DFT results

When V2MoGe6 (space group C222, #21) is calculated with PBEsol, the unit-cell edge length a is 4.777 Å, the b is 8.275 Å, the unit-cell edge length c is 6.577 Å, the crystal density is 8.093 g/cm3, the mean nearest-neighbor separation is 2.576 Å and the minimum distance between any two atoms is 2.562 Å. When a neutral Ag vacancy defect (VAg) in AgCu2Cl4 (space group P-42m, #111) (28-atom supercell) is calculated with vdW-DF (remark: doubtful: the smearing may have much effect on the result), the spin polarization near the Fermi level is -6.89 %, the net magnetic moment of the simulation cell (spin only) is 1.012 Bohr magnetons and the largest single-site spin moment (m_max) is 0.076 Bohr magnetons. When Hf2ZrC2N (space group P-3m1, #164) is calculated with PBEsol, the E_form is -1.33 eV atom⁻¹. When BaY3Ru (space group Pmma, #51) is calculated with PET-MAD-S 1.6 (machine-learned potential), the lowest ω_opt(Γ) (< 0 if imaginary) is 39.29 cm⁻¹. We ran r²SCAN on the AgCuAl4 (11-20) surface (space group P3m1, #156) (d_slab = 4.2 Å) (remark: doubtful: the cells may differ in a second way, such as a distortion that only some of them made, so their differences needn't come from the stated change) and found that its mean nearest-neighbor separation is 2.552 Å. When ZnTa2SO5 (space group P1) (middle pair) is calculated with r2SCAN+SOC (remark: doubtful: the reference from which the result counts may be unsound), the pair interaction energy (negative = attractive) is 0.160 eV. We ran PBEsol on Bi substituting for Ag in PtAg3 (space group Pm-3m) (1 in 24) and found that its average DOS within approximately ±0.4 eV of the Fermi level is 0.275 states/eV per atom. We ran r2SCAN-L on ordered Hf2.5Ti1.5Mo3 (space group Pm, #6) and found that its average DOS within approximately ±0.4 eV of the Fermi level is 1.279 states/eV per atom. We ran r²SCAN on InGa2As2Sb (space group I-4m2, #119) and found that its unit-cell edge length a is 4.222 Å, its unit-cell edge length c is 17.94 Å, its crystal density is 5.462 g/cm3, its mean nearest-neighbor separation is 2.546 Å and its minimum distance between any two atoms is 2.505 Å. When Sr4BiTe2Br (space group I4/mmm) is calculated with MACE-MPA-0+D3(BJ) (machine-learned potential), the polycrystalline shear modulus in the Voigt-Reuss-Hill approximation is 20.31 GPa, the E_Hill is 51.31 GPa, the C11 is 85.53 GPa, the C12 is 13.57 GPa, the C13 is 14.82 GPa and the C33 is 69.26 GPa. When the CaMgIn (001) surface (space group Pnma, #62) (d_slab = 8.7 Å) is calculated with AM05, the electron work function is 2.61 eV. When a neutral W vacancy defect (Va_W) in W2MoVTe8 (space group Imm2, #44) (24-atom cell, chemical potentials of the pure elements) is calculated with r2SCAN+rVV10, the ΔEf is 2.59 eV.